{"formula": "NbAlMo(11-20) slab", "sg": "P3m1", "case": "4.5 Å thick film", "xc": "PBEsol", "mean NN distance [Å]": 2.520, "film thickness measured between the outermost atomic centers [Å]": 2.258, "minimum nearest-neighbour distance [Å]": 2.417}